Formula	Case	Method	Upward displacement of the SiCl₃ after 218.84 fs [Å]	Upward displacement of the SiCl₃ after 269.05 fs [Å]	Upward displacement of the SiCl₃ after 317.05 fs [Å]	Upward displacement of the SiCl₃ after 364.71 fs [Å]	Upward displacement of the SiCl₃ after 409.71 fs [Å]
α-quartz SiO2(0001) with 9.7 geminal silanols per nm², then modified (OH replaced by Cl: 9.7 per nm²)	recoil ejection of SiCl3 from the surface, kick along the outward normal to the group SiCl3 as a whole, which has 1 Si-O bond to the surface and whose Si lies 1.94 Å below the highest atom, 1.44 nm² cell at 0 K, one trajectory after a recoil of 15.58 eV	r2SCAN molecular dynamics	3.51	4.01	4.51	5.02	5.51